Q: What does LDA on r²SCAN+rVV10 geometries give for a freestanding (111)-oriented Hf0.5Zr0.5O2 thin film 5 cation layers thick, cut from the ferroelectric orthorhombic Pca2_1 phase (polar axis: c, cation order: alternating Hf/Zr planes, cell: 1×2 (91 Å²), adsorbates per cell: 1 OH⁻ (positive face) and 1 H⁺ (negative face)) (remark: not checked against measurements; includes the effect of the field from its faces' net charge)?
A: The slab energy in excess of the bulk crystal and free H2O at 0 K, divided by the total area of both surfaces is 1.337 J m-2, the energy with respect to the bulk monoclinic (P21/c) phase and isolated H2O at 0 K is 422.0 meV per cation and the reaction energy relative to the bare film per pair of charges added to the surfaces, with uptake of H2O (negative if favorable) is -2.873 eV.

Task: estimate the DFT-PBEsol result for the band of the O-H stretch of weakly hydrogen-bonded OH bonded to two Al (3 modes per cell) at the reacting site after the step O-H* + MoCl5 → O-MoCl4* + HCl on hydroxylated α-Al2O3(0001) with a bridging OH density of 15.3 nm⁻² (slab model with a cell area of 1.4 nm²) (remark: not checked against measurements; the product may have lower forms).
Answer: surface-normal component of the infrared intensity per cell 310 km/mol

Q: What does LAK + defect scattering theory give for a C interstitial defect (C_i) in Re2Al in I4/mmm, tetragonal (remark: not checked against measurements)?
A: The orientationally averaged specific residual resistivity (dilute limit) is 22.5 μΩ cm per at.%.

Q: What does scalar-relativistic PBE0 give for an isolated neutral F–Pb atom pair (energies in the center-of-mass system, collision at zero impact parameter, lowest state found) (remark: not checked against measurements)?
A: The distance of closest approach r0 at E = 300 eV is 0.744 Å, the distance of closest approach r0 at E = 1000 eV is 0.524 Å and the distance of closest approach r0 at E = 3000 eV is 0.3551 Å.

Q: What does scalar-relativistic r²SCAN give for an isolated neutral In–Xe atom pair (lowest electronic state identified)?
A: The highest occupied orbital eigenvalue εH at 0.8 Å is -3.02 eV, the highest occupied orbital eigenvalue εH at 0.9 Å is -2.25 eV, the highest occupied orbital eigenvalue εH at 1 Å is -2.17 eV, the highest occupied orbital eigenvalue εH at 1.1 Å is -2.35 eV, the highest occupied orbital eigenvalue εH at 1.2 Å is -2.50 eV and the highest occupied orbital eigenvalue εH at 1.3 Å is -2.60 eV.

Task: estimate the DFT-r2SCAN result for an In atom (bonded to 6 O; 2.91 Å from the defect) at interstitial H (charge -1; as a hydroxyl; nearest metals In at 2.4 Å, Zn at 2.5 Å, In at 2.5 Å, In at 2.8 Å and In at 2.9 Å) in non-crystalline In–Ga–Zn oxide with [In]:[Ga]:[Zn] = 4:1:1 (remark: such values missed their lab check, which had only other elements; a learned potential made the glass; metals trap two of the electrons, and in HSE06 such forms are almost never as stable as charge +1; includes a lasting rearrangement of the glass).
Answer: ¹¹⁵In quadrupolar coupling constant C_Q 153 MHz and EFG tensor asymmetry 0.66

Q: What does DFT-HSE06 give for one added water molecule (whole or as two hydroxyls) in amorphous In-Ga-Zn oxide (In:Ga:Zn = 1:1:2) (at a site beside a void where it rests at charge 0 as two hydroxyls, with O bonded to Ga at 1.87 Å, Zn at 2.03 Å, and O bonded to Zn at 2.04 Å, Zn at 2.19 Å, In at 2.19 Å) (remark: a learned potential made the glass; not checked against measurements, and a related check on crystals missed; one site in one model; includes a lasting rearrangement of the glass)?
A: The reaction energy for dissociation of the molecule into two hydroxyls is -0.33 eV.

Q: What does HSE06 on r²SCAN geometries give for a Ga atom (bonded to 5 O; 2.41 Å from the defect) at interstitial H (charge +1; as a hydroxyl; nearest metals Ga at 2.4 Å, Ga at 2.5 Å, In at 2.6 Å, In at 2.9 Å and In at 3.1 Å) in amorphous indium-gallium oxide (1:2 In:Ga) (remark: such values missed their lab check; a learned potential made the glass)?
A: The ⁷¹Ga quadrupolar coupling constant C_Q is 10.0 MHz.

Q: What does r²SCAN + Boltzmann transport with a constant mean free path give for BaPt2Cd4 in P4_2/mnm, tetragonal (at the r2SCAN equilibrium geometry) (remark: this method missed its lab check; the bands' parts of the mean Hall coefficient nearly cancel, so unequal scattering could change even its sign)?
A: The apparent carrier concentration from the magnitude of the mean Hall coefficient at 295 K is 8.85 ×10²² cm⁻³ and the μH/λ at 295 K (mean free path λ in nm) is 0.400 cm²/Vs.

Task: estimate the DFT-HSE06 result for polar orthorhombic (Pca21) HfO2 with Ni on 9.38% of the cation sites and compensating vacancies on 4.69% of the O sites (stress-free, one quasi-random Hf29Ni3O61 cell) (remark: not checked against measurements).
Answer: computed bandgap energy (counting any defect levels) 4.08 eV

Task: estimate the ωB97M-V//ωB97X-D3(BJ) result for gaseous CClI (name: chloroiodomethylene) (remark: not checked against measurements).
Answer: vertical EA 1.57 eV, adiabatic electron affinity (AEA) 1.92 eV and negative-ion vertical detachment energy 2.21 eV

Experimentally, Pb (Fm-3m) has an electron–phonon coupling constant of 1.55 (approximate).
Q: What does DFT-r2SCAN give for Pb in Fm-3m (remark: not checked against measurements; the phonons aren't converged; the lattice has imaginary phonons at 295 K in one or more functionals)?
A: The λep is 1.62, the transport EPC constant λtr is 1.45 and the Allen-Dynes logarithmic average phonon frequency is 4.76 meV.

Task: estimate the r²SCAN+rVV10//rev-vdW-DF2 result for the reaction CH2NH2* → CH2* + NH2* on N/Ti-terminated TiN(100) (remark: the same calculation in rev-vdW-DF2 missed its lab check).
Answer: reaction barrier measured from the adsorbed reactant 1.42 eV

Task: estimate the rev-vdW-DF2 result for solid Al(py)Cl3 (molecular solid in P21/c, primitive cell of 4 formula units, assumed to pack like the corresponding gallium compound).
Answer: mean Al–Cl bond distance 2.140 Å, mean Al–N bond distance 1.941 Å, min. intermol. Cl-H dist. 2.67 Å, min. intermol. Cl-N dist. 3.36 Å, min. intermol. Cl-C dist. 3.49 Å and min. intermol. Cl-Al dist. 4.09 Å

Q: What does PBEsol + harmonic transition-state theory on rescaled r²SCAN geometries and vibrations give for I migration by the interstitial mechanism in Rh in Fm-3m (on the way I takes a site of Rh and pushes that atom out) (remark: not checked against measurements; the small cell strains the interstitial, raising its energy; the small cell strains the saddle, raising its energy; one saddle of the network is mostly a move of host atoms, with an assumed prefactor; the barrier differs much at the rougher settings that chose the path; most of the impurity would be trapped at vacancies, so a measured diffusivity would be lower)?
A: The log₁₀[D(100 °C)/(m² s⁻¹)] is -16.7, the log₁₀[D(400 °C)/(m² s⁻¹)] is -12.1, the log₁₀[D(800 °C)/(m² s⁻¹)] is -10.0, the diffusion Ea (local Arrhenius slope, 400 °C) is 0.75 eV and the log₁₀ of the diffusivity prefactor in m²/s at 400 °C is -6.4.

Task: estimate the PBEsol (partly with r²SCAN force constants) + T-matrix and Boltzmann transport result for a Si interstitial defect (Si_i) in diamond-cubic Ge (neutral charge state, defect density 1×10²⁰ cm⁻³) (remark: the same calculation in r2SCAN missed its lab check; from a small supercell, whose images affect the defect strongly; the host's gap nearly or wholly closes in this functional).
Answer: mean phonon-defect scattering rate τ⁻¹ at 0.5 THz from the force-constant perturbation VK alone 0.11 ns⁻¹, mean phonon-defect scattering rate τ⁻¹ at 1 THz from the force-constant perturbation VK alone 2.4 ns⁻¹, mean phonon-defect scattering rate τ⁻¹ at 1.5 THz from the force-constant perturbation VK alone 63 ns⁻¹, mean phonon-defect scattering rate τ⁻¹ at 2 THz from the force-constant perturbation VK alone 95 ns⁻¹, mean phonon-defect scattering rate τ⁻¹ at 3 THz from the force-constant perturbation VK alone 87 ns⁻¹ and mean phonon-defect scattering rate τ⁻¹ at 4 THz from the force-constant perturbation VK alone 60 ns⁻¹

Task: estimate the scalar-relativistic PBE0 result for an isolated neutral Ni–Rh atom pair (pair energy minus the sum of the isolated-atom energies, lowest state found) (remark: not checked against measurements).
Answer: E_int at R = 0.7 Å 557.9 eV, E_int at R = 0.8 Å 319.4 eV, E_int at R = 0.9 Å 190.6 eV, E_int at R = 1 Å 116.1 eV, E_int at R = 1.1 Å 70.91 eV and E_int at R = 1.2 Å 42.99 eV

Task: estimate the r²SCAN+rVV10//rev-vdW-DF2 result for the reaction Ir(hfac)(CO)2* + H* → Ir(CO)2* + Hhfac* on Ir(111) (Hhfac: hexafluoroacetylacetone (enol), hfac: hexafluoroacetylacetonate) (remark: this method puts whole depositions too far uphill).
Answer: ΔE of reaction with adsorbates at infinite separation 0.15 eV

Q: What does rev-vdW-DF2 give for BHF on the (321) surface of molybdenum?
A: The closest B(ads)–Mo(surf) contact is 2.24 Å, the closest H(ads)–Mo(surf) contact is 1.83 Å, the closest F(ads)–Mo(surf) contact is 2.41 Å, the B–H bond length in the adsorbate is 1.34 Å and the B–F bond length in the adsorbate is 1.44 Å.

Q: What does DFT-r2SCAN give for an O atom (bonded to 1 In and 2 Ga at 1.86 to 2.19 Å) in non-crystalline In–Ga–Zn oxide with [In]:[Ga]:[Zn] = 1:4:1 (pristine, quenched model 2) (remark: such values missed their lab check; a learned potential made the glass)?
A: The ¹⁷O C_Q is 6.49 MHz and the EFG tensor asymmetry is 0.24.

Task: estimate the r²SCAN on r²SCAN+rVV10 geometries result for an N atom (in C6H18HfN3; bonded to 2 C and Hf; one of 2 alike) of the adsorbed product of the step Hf(NMe2)4 → Hf(NMe2)3* + NMe2* on adsorbate-free Al (111) facet (at a coverage of 0.91/nm²) (remark: the product may have lower forms; the hole is probably overscreened in this small cell).
Answer: final-state partial charge on N from Bader analysis, including the charge of the core hole -1.20 e and screening electrons gained by the adsorbate with the core hole (Bader count, which overstates charge transfer) 0.70

Q: What does DFT-r2SCAN give for S at the coincidence interface of Ir(111) with bcc Ta(110) (substituting for Ir 0.9 Å from the interface plane, one solute atom per 0.77 nm², matched at 6:5 surface cells, rotated by 19.5°, Ta strained by 0.8% and -1.3%) (remark: not checked against measurements; an idealized interface, with no sites tried inside the Ta)?
A: The energy of the segregated solute minus that of the solute on a substitutional site in bulk Ir is -1.38 eV.

Q: What does binary-encounter-Bethe (BEB) theory on Hartree-Fock orbitals with an ωB97M-V threshold give for gaseous WH4 (name: tungsten tetrahydride) (remark: not checked against measurements; Hartree-Fock's electronic state may differ from DFT's)?
A: The electron-impact TICS at 70 eV is 7.34 Å², the electron-impact TICS at 100 eV is 6.94 Å², the electron-impact TICS at 200 eV is 5.33 Å², the electron-impact TICS at 500 eV is 3.06 Å² and the electron-impact TICS at 1000 eV is 1.84 Å².

Task: estimate the DFT-r2SCAN result for an O atom (neighbours Ga at 1.79 Å (which has 3 O), Zn at 1.94 Å (4 O), Zn at 1.97 Å (4 O); 2.81 Å from the defect) at an O vacancy (charge +1; the missing O was bonded to 1 Ga and 3 Zn; nearest metals Ga at 1.6 Å, Zn at 2.0 Å, Zn at 2.2 Å, Zn at 2.3 Å and Zn at 3.2 Å) in amorphous gallium-zinc oxide (1:2 Ga:Zn) (remark: not checked against measurements; a learned potential made the glass; this form is never the stable one in HSE06).
Answer: isotropic ¹⁷O hyperfine constant a_iso -35.4 MHz, oxygen-17 principal hyperfine parameter A of smallest magnitude -19.6 MHz, ¹⁷O hyperfine principal value (intermediate in magnitude) -19.9 MHz and ¹⁷O hyperfine principal value (largest in magnitude) -66.6 MHz